Calculated properties

Calculations on DyCdGa in P63mc with DFT-r2SCAN (remark: 4f moments left out) yield a magnetic moment per atom of 0.00 μB per atom. Calculations on Fe$_{2}$BiGdO$_{6}$ in Pm with DFT-r2SCAN yield a magnetic moment per atom of 0.00 μB per atom. Calculations on monoclinic NbAlO$_{4}$ with r2SCAN with the gap of HSE06, with independent particles yield an optical constant k of the film at 193 nm of 0.75 and a n (film, λ = 193 nm) of 2.81. Calculations on SiAsS in Pnma with DFT-r2SCAN yield a calculated band gap E$_{g}$ of 0.99 eV. Calculations on AuCuBaO$_{4}$ in C2/m with DFT-r2SCAN yield a volume per atom of 16.6 Å3/atom. Calculations on Al$_{6}$ZnMn$_{2}$Sb$_{6}$Te$_{3}$ in P31m with r2SCAN+rVV10 yield a magnetic moment per atom of 0.00 μB per atom. With DFT-r2SCAN, we obtain for the (0001) face of AlW$_{2}$Nb$_{2}$C$_{3}$ in P6$_{3}$/mmc a surface energy σ of 2.38 J/m². With Boltzmann equation in r2SCAN, with Sn's mass set to 178.5, we obtain for SnPt$_{3}$O$_{8}$ in P2/m (temperature: 300, mass of: Sn, mass: 178.5) a relative coherence contribution to the lattice thermal conductivity at 300 K (BTE, r2SCAN, one element's mass changed) of 0.26 %, a 4-phonon to total scattering rate ratio τ$_{4ph}$⁻¹/τ$_{tot}$⁻¹ for heat-carrying modes with one element's mass rescaled (phonon BTE, r2SCAN, 300 K) of 4.3 %, a mean free path Λ$_{50}$ at which the normalized cumulative κ$_{lat}$ reaches 0.5 (r²SCAN BTE, one element's mass modified, T = 300 K) of 114.2 nm, an a-axis lattice thermal conductivity κ$_{lat}$ at 300 K with mass substitution on one element (r2SCAN, phonon BTE) of 17.31 W/(m·K), a κ$_{l}$,b (300 K, BTE, r2SCAN, mass substitution on one element) of 100.36 W/(m·K) and a c-axis lattice thermal conductivity at 300 K from the Boltzmann transport equation in r2SCAN with the atomic mass of one element altered of 37.14 W/(m·K).